Computed values

| Crystal | Symmetry | Case | Theory | Result |
|---|---|---|---|---|
| Ni3Pt12Cu | P4/mmm | - | DFT (r2SCAN) | shortest Ni–Pt bond length 2.72 Å; nearest-neighbour Pt–Pt distance 2.72 Å; shortest Pt–Cu bond length 2.73 Å |
| La8Sn5Sb | I-4 | - | DFT (r2SCAN) | number of 5d electrons per lanthanum atom in filled states 2.0; occupied La 5d band center relative to the Fermi level -1.93 eV; number of 4f electrons per lanthanum atom in filled states 0.1; occupied La 4f band center relative to the Fermi level -1.34 eV; number of 5s electrons per tin atom in filled states 1.4; occupied Sn 5s band center relative to the Fermi level -6.98 eV |
| ScZnAl2 | Cmcm | - | DFT (r2SCAN) | nearest-neighbour Al–Al distance 2.74 Å; shortest Zn–Al bond length 2.78 Å; shortest Sc–Zn bond length 2.87 Å |
| KEuGeS4 | P21 | - | r2SCAN+rVV10 | bulk resistivity times mean free path along the axis where the product is largest 405 ×10⁻¹⁶ Ω m²; current spin polarisation P 99 % |
| Y3Ru2Sn3 | C2/m | - | DFT (r2SCAN) | unscreened Drude plasma energy 3.23 eV; minimum Drude plasma frequency over polarization directions 2.76 eV; energy of the lowest-lying plasmon 14.27 eV; solar absorptivity of the opaque material 44 %; VLT (10 nm film) 24 %; width of the hyperbolic region 0.00 eV |
| MgAg3Zn3 | P63/m | - | DFT (r2SCAN) | principal component of the electric field gradient at the magnesium site -0.27 ×10²¹ V/m²; EFG asymmetry parameter η at the Mg site 0.00; Mg quadrupolar coupling constant CQ (absolute value) 1.30 MHz; highest Mg NQR frequency 0.391 MHz; principal component of the electric field gradient at the silver site 2.81 ×10²¹ V/m²; EFG asymmetry parameter η at the Ag site 0.96 |
| La2MgGeO6 | R-3 | - | DFT (r2SCAN) | ⟨q_Bader⟩(La) 2.15 e; ⟨q_Bader⟩(Mg) 1.76 e; ⟨q_Bader⟩(Ge) 2.53 e; ⟨q_Bader⟩(O) -1.43 e |
| NaCuThTe3 | Cmcm | - | r2SCAN+rVV10 | volume per atom 30.1 Å³ per atom |
| Cs4GaBr7 | C2 | - | r2SCAN+rVV10 | ⟨q_Bader⟩(Cs) 0.84 e; ⟨q_Bader⟩(Ga) 1.42 e; ⟨q_Bader⟩(Br) -0.68 e |
| Y4Ga2O9 | Pbcn | - | DFT (r2SCAN) | volume per atom 12.6 Å³ per atom |
| CoRh2IrO8 | P2/m | 193Ir Mössbauer spectrum | DFT (r2SCAN) | δ(Ir) relative to metallic Ir 0.00 mm/s |
| Ca2FePdO6 | C2/m | - | r2SCAN+U | density of electronic states at εF 0.38 per eV per atom |
| YTiSbO6 | P-31c | - | hybrid DFT (HSE06) | calculated smallest direct gap 4.81 eV; calculated band gap with SOC 4.75 eV; calculated minimum direct band gap with spin-orbit coupling 4.81 eV |
| SrPdAuGa2 | P4/nmm | - | DFT (r2SCAN) | Pd quadrupolar coupling constant CQ (absolute value) 132 MHz; highest Pd NQR frequency 39.6 MHz |
| Sc4Si2C | C2/m | - | DFT (r2SCAN) | single-crystal elastic constant C46 2.0 GPa |
| YPt4Ga2Al | R-3m | - | DFT (r2SCAN) | reflectance at 450 nm 52 %; reflectance at 550 nm 65 %; reflectance at 633 nm 67 %; reflectance at 650 nm 67 % |
| ordered HfSe1.5S0.5 | P-3m1 | - | r2SCAN+rVV10 | m*_DOS (electrons) 1.1 m_0; conduction band effective density of states Nc at room temperature 2.8e+19 cm⁻³; E_CB2 − E_CB1 0.00 eV; hole mass 0.52 m_0; hole density-of-states effective mass 2.0 m_0; effective density of states at the valence band edge at room temperature 7e+19 cm⁻³ |
| C4H8K2N4NiO10 | P21/c | - | r2SCAN+U+rVV10 | B/G ratio 2.01; longitudinal wave speed cL 4.48 km s⁻¹; transverse acoustic velocity 2.45 km s⁻¹; average sound speed v_avg 2.74 km s⁻¹; Debye temp. 382 K; theoretical minimum κL 1.1 W/m-K |
| Sc4Rh2PdSn | R-3m | 119Sn Mössbauer spectrum | DFT (r2SCAN) | Sn isomer shift relative to CaSnO3 or SnO2 1.88 mm/s; tin quadrupole splitting Δ -0.02 mm/s; principal component of the electric field gradient at the tin site 0.23 ×10²¹ V/m²; EFG asymmetry parameter η at the Sn site 0.00 |
| CsPuGeS3 | P21/m | - | r2SCAN+rVV10 | average electron effective mass 0.56 m_0 |
| CoRh2Ir | Cm | - | DFT (r2SCAN) | max. atomic-sphere spin moment ms 2.10 μB |
| Y2GeMoO8 | I-4 | - | DFT (r2SCAN) | B/G ratio 4.90; longitudinal wave speed cL 5.99 km s⁻¹; transverse acoustic velocity 2.40 km s⁻¹; average sound speed v_avg 2.72 km s⁻¹; Debye temp. 354 K; theoretical minimum κL 1.1 W/m-K |
| Cu2PuBr6 | P21/c | - | r2SCAN+rVV10 | average electron effective mass 11.00 m_0 |
| Rb3Na2I3Cl2 | I4/mmm | - | r2SCAN+rVV10 | E_above_hull 63 meV atom⁻¹; cohesive energy per atom 3.00 eV atom⁻¹; density 3.14 g/cc; SOC-corrected formation energy -1.813 eV atom⁻¹ |